DFT results

Formula & Space group & System & Method & Remark & Result \\
\hline
Sn$_3$Si$_5$C$_8$ & P3m1 & - & DFT-HSE06 & doubtful: it includes the strain energy of another functional's geometry & enthalpy of formation 0.73 eV/atom \\
AgZnTaO4 & I-4 & - & DFT-r2SCAN & - & volume per atom 16.6 A^3/atom \\
MgPb$_3$Sn$_2$Te$_6$ & P3m1 & - & DFT-r2SCAN & - & crystallographic density D$_x$ 6.997 g/cm^3; mean nearest-neighbour (NN) spacing 3.168 angstrom; unit-cell parameter a 4.509 angstrom; length of lattice vector c 22.22 angstrom; mean Te-site bond distance (CN = 6) 3.197 angstrom \\
LiRhSe$_2$ & P$\bar{3}$m1 & at 4 GPa & vdW-DF-cx & - & elastic modulus C$_{33}$ 95.04 GPa; elastic modulus C$_{44}$ 54.01 GPa; Poisson's ratio (Voigt–Reuss–Hill average) 0.286; polycrystalline longitudinal sound velocity 4.758 km/s; polycrystalline transverse sound velocity 2.604 km/s; Debye characteristic temperature from elastic data 335.6 K \\
C$_{12}$H$_{12}$Te$_4$ & C2/m & at 4.5 GPa & HSEsol & - & calculated min. direct gap 0.774 eV \\
3R-MoSSe & - & - & rev-vdW-DF2 & - & enthalpy of formation -0.85 eV/atom \\
LaYScAlO$_6$ & R3 & -0.5% uniaxial strain along [11-20] & r2SCAN+rVV10 & doubtful & hole effective mass (harmonic mean over directions) 1.822 m0 \\
MnFe$_4$Co$_4$Ni & P4mm & +3% uniaxial strain along [110], other dimensions held & GAM & - & total magnetic moment per atom 2.15 μB/atom \\